Simulation summary

formula, space group, system, functional, E_vac − E_F [eV]
intermetallic Mn5Rh4Pt(0001) slab, R-3m, -, DFT (r2SCAN), 4.34
HfWSi, Pnma, (101) surface, DFT (r2SCAN), 3.84
intermetallic Os2TaAl(11-20) slab, P-3m1, -, DFT (r2SCAN), 4.85
copper oxide Cu8O11, Fdd2, (100) slab, DFT (r2SCAN), 6.59
zirconium tungsten nitride ZrWN2, Pnma, (012) slab, DFT (r2SCAN), 3.26
intermetallic NbWMn2(211) slab, Fm-3m, no spin, DFT (r2SCAN), 4.08
intermetallic NbV3Cr4Al4(10-10) slab, P-3m1, -, DFT (r2SCAN), 4.42
intermetallic TiWMn2(331) slab, Fm-3m, no spin, DFT (r2SCAN), 4.26
intermetallic ThCo3(100) slab, Cmcm, -, DFT (r2SCAN), 3.42
intermetallic NbWFe4(21-30) slab, P63mc, -, DFT (r2SCAN), 4.14
ordered Sn0.5Ge0.5(100) slab, Pnnm, -, DFT (r2SCAN), 4.56
Ti3W5Ir2, P4/mmm, (105) surface, DFT (r2SCAN), 4.65
intermetallic Mn2Ga3(001) slab, P4/mmm, -, DFT (r2SCAN), 4.72
intermetallic Fe2MnSn(010) slab, Cmcm, -, DFT (r2SCAN), 4.30
HfTaOs4Al2, P4/mmm, (312) surface, DFT (r2SCAN), 4.32
magnesium vanadium molybdenum nitride MgVMo3N6, P-6c2, (11-20) slab, DFT (PBEsol), 3.90
nickel tin nitride Ni3SnN, Pm-3m, "(210) slab, no spin", DFT (r2SCAN), 4.53
uranium osmium boride UOs3B, Pm-3m, (310) slab, DFT (PBEsol), 4.48
MnFe2B, Pnma, (011) surface, DFT (PBEsol), 4.23
intermetallic Fe4Rh3Pd(110) slab, P4/mmm, -, DFT (r2SCAN), 4.70
Cu3Au-type Pt3V(111) slab, -, -, DFT (r2SCAN), 5.15
zirconium manganese germanide ZrMnGe, Pnma, (013) slab, DFT (r2SCAN), 3.93
calcium manganese carbide CaMn4C4, I4/m, (310) slab, DFT (r2SCAN), 3.90
CsCl-type BeTi(211) slab, -, -, DFT (r2SCAN), 3.81
LaCo4Al, Cmmm, (010) surface, DFT (r2SCAN), 2.94
scandium cobalt silicide ScCo2Si, Fm-3m, (110) slab, DFT (r2SCAN), 3.83
tantalum rhenium carbide TaReC, P4/nmm, (110) slab, DFT (r2SCAN), 4.35
holmium rhodium germanide Ho2Rh3Ge5, Ibam, (021) slab, DFT (r2SCAN), 4.27
lithium vanadium arsenide LiV7As8, C2/m, (021) slab, DFT (r2SCAN), 4.96
triclinic Al11Mn4(02-1) slab, -, -, DFT (r2SCAN), 4.19
hafnium titanium nitride HfTi4N, C2/c, (21-1) slab, DFT (r2SCAN), 3.49
thorium tungsten nitride ThWN3, Pnma, (100) slab, DFT (r2SCAN), 3.41